* Sr4BiO(PO4)3 (space group P2_1/m): DFT (r2SCAN) effective mass of electrons at an angle of 7° to [10−1] 1.8 mₑ, me* along b 2.4 mₑ, effective mass of electrons at an angle of 5° to [101] 13 mₑ
* NbOTe4Cl4 (space group P-1): r2SCAN+rVV10 electron effective mass along a direction 3° from [100] 0.26 mₑ, conduction-band effective mass at 10° to the b direction 1.6 mₑ, electron effective mass in a direction tilted 7 degrees from the perpendicular to the ab plane 14 mₑ
* PaPuO4 (space group I4_1/amd): DFT (r2SCAN) electron eff. mass (ab plane) 2.5 mₑ, conduction-band effective mass along c 5.9 mₑ
* Bi2MnTiO6 (space group Pm): r2SCAN+U conduction-band effective mass along c 0.40 mₑ, me* along b 0.45 mₑ, effective electron mass along a* 0.51 mₑ